First-principles data

TiMoSnS₆ (R3) / LDA (remark: doubtful: it includes the strain energy of another functional's geometry) / ΔH_f: -0.91 eV atom⁻¹
CdSnO₃ (cadmium metastannate) (R3̄), R3̄ configuration, 62% heteroatomic pairs / SevenNet-l3i5 (machine-learned potential) / ΔH_f: -1.30 eV atom⁻¹
C₃Se₂ (Cmce) / r2SCAN+D3(BJ) / ΔH_f: 0.81 eV atom⁻¹
In5GaSb6 (P3m1) / optB88-vdW (remark: doubtful: it includes the strain energy of another functional's geometry) / ΔH_f: -0.07 eV atom⁻¹
PtCuGaMg (F-43m) / RPA@r2SCAN / ΔH_f: -0.50 eV atom⁻¹
CaTl₂Bi₂ (Cmcm) / HSE06 / ΔH_f: -0.31 eV atom⁻¹
LuAgPb (P6₃mc) / PBEsol / ΔH_f: -0.37 eV atom⁻¹
GaAlSb2 (P63mc) / TPSS (remark: doubtful: it includes the strain energy of another functional's geometry) / ΔH_f: 0.09 eV atom⁻¹
Y₂AuZn (Fm3̄m) / rev-vdW-DF2 / ΔH_f: -0.64 eV atom⁻¹
GaAl₂B₅N₈ (P3m1) / rVV10 / ΔH_f: -0.40 eV atom⁻¹
IrSb (P63mc) / r2SCAN / ΔH_f: 0.20 eV atom⁻¹
V2Sb (I4/mmm) / LDA (remark: doubtful: it includes the strain energy of another functional's geometry) / ΔH_f: -0.08 eV atom⁻¹
CaCdMo2O8 (I-4) / PBEsol / ΔH_f: -2.21 eV atom⁻¹
Pb₂FeH₆ (Fm3̄m) / RPA@r2SCAN / ΔH_f: 0.26 eV atom⁻¹
ScInGaAlSe₆ (R3) / HSE06 / ΔH_f: -0.94 eV atom⁻¹
Cu₆CoNi (P6̄m2) / LDA (remark: doubtful: it includes the strain energy of another functional's geometry) / ΔH_f: 0.06 eV atom⁻¹